Simulation summary

formula & symmetry & theory & bulk modulus K [GPa] \\
\hline
Rb$_2$Ti$_3$InBi$_4$ & R$\bar{3}$m & DFT-PBEsol & 28 \\
AcGe$_3$ & R$\bar{3}$m & DFT-r2SCAN & 64 \\
RbLaO2 & R-3m & DFT-r2SCAN & 71 \\
InTeI & P2$_1$/c & r2SCAN+rVV10 & 15 \\